DFT results

- tetragonal rutile stannic oxide, In_Sn-H_i, charge 0, atom: O with 1 H at 0.98 Å, 2 Sn at 2.15 to 2.17 Å and 1 In at 2.29 Å, 1.0 Å from the defect: HSE06 ΔSCF on r2SCAN geometries (remark: such values missed their lab check) core-level O 1s binding-energy shift (relative to the perfect crystal) 2.00 eV
- CsCl-type RuSi(110) (Ru/Si-terminated) with an atomic C adlayer, surface cell area 0.97 nm²: optB88-vdW//rev-vdW-DF2 (remark: not checked against measurements; the surface itself rearranges) mean formation energy per adsorbate (5.1 per nm², against CH4(g) and H2(g)) 2.50 eV, mean formation energy per adsorbate (13.4 per nm², against CH4(g) and H2(g)) 2.60 eV